{"compound": "α-GaO4P", "space_group": "P3_121", "method": "HSE", "formation energy from the elements [eV atom⁻¹]": -2.25, "measured": "formation enthalpy -1413 kJ/mol (trigonal)"}
{"compound": "CrFeO8P2", "space_group": "C2/m", "method": "r2SCAN+U", "volume per atom [Å³/atom]": 10.6}
{"compound": "BaSrAg4Si2S8", "space_group": "P222", "method": "r2SCAN+rVV10", "volume per atom [Å³/atom]": 22.1}
{"compound": "ordered AlSb0.5As0.5", "space_group": "P6_3mc", "method": "r2SCAN+rVV10", "crystal density [g cm⁻³]": 4.02, "formation energy ΔEcp relative to the most competing phases [meV per atom]": 47, "cohesive energy (E_coh) [eV atom⁻¹]": 3.71}
{"compound": "P4Sc3Zr", "space_group": "P6_3/mmc", "method": "r²SCAN", "volume per atom [Å³/atom]": 18.7}
{"compound": "LiMgGaO3", "space_group": "Cmc21", "method": "r2SCAN+rVV10", "net spin moment [μ_B/atom]": 0.00}
{"compound": "Ba5O9Sr2", "space_group": "I4/mmm", "method": "HSEsol", "net spin moment [μ_B/atom]": 0.00}
{"compound": "Mo2O3", "space_group": "R-3c", "method": "r2SCAN+U", "crystal density [g cm⁻³]": 6.62, "formation energy ΔEcp relative to the most competing phases [meV per atom]": -79}
{"compound": "Se3Ti", "space_group": "P2_1/m", "method": "r²SCAN", "net spin moment [μ_B/atom]": 0.00}
{"compound": "Nb4SiS4", "space_group": "I4/mcm", "method": "r²SCAN", "crystal density [g cm⁻³]": 3.48, "formation energy ΔEcp relative to the most competing phases [meV per atom]": 108, "cohesive energy (E_coh) [eV atom⁻¹]": 5.76, "density of states at the Fermi level [per eV per atom]": 0.07}
{"compound": "C9GeSi8", "space_group": "P31m", "method": "r2SCAN+rVV10", "computed band gap Eg [eV]": 2.62}
{"compound": "ordered CaSe0.5S0.5 (10-10)", "space_group": "P6_3/mmc", "method": "r2SCAN+rVV10", "surface formation energy [J/m^2]": 0.81}
{"compound": "Nb4O12Sr3", "space_group": "Cmmm", "method": "r²SCAN", "net spin moment [μ_B/atom]": 0.00}
{"compound": "FO6TlW2 (001)", "space_group": "C2", "method": "r2SCAN+rVV10", "remark": "perhaps lowered by a distortion", "surface formation energy [J/m^2]": 0.27}
{"compound": "Ba2Nb7O8S2", "space_group": "I4/mmm", "method": "r²SCAN", "crystal density [g cm⁻³]": 6.36, "cohesive energy (E_coh) [eV atom⁻¹]": 6.49, "density of states at the Fermi level [per eV per atom]": 0.17}
{"compound": "Ge5Pt5Ta4", "space_group": "I-4", "method": "r²SCAN", "bulk modulus [GPa]": 168}